| Formula | Space group | System | Functional | Result |
|---|---|---|---|---|
| Sn3Ge4C | No. 156 | - | BEEF-vdW | theoretical band gap 0.00 eV |
| Fe3PbSi2 | No. 187 | - | r2SCAN+rVV10 | volume 15.7 Å³/atom |
| MgTe | No. 216 | -1% strain applied along the [001] axis | PET-MAD-S 1.6 (machine-learned potential) | energy relative to the unstrained cell 0.094 meV/atom; uniaxial stress, positive in tension -0.141 GPa |
| Cu7Al | No. 187 | - | PET-MAD-S 1.6 (machine-learned potential) | formation energy -0.08 eV/atom |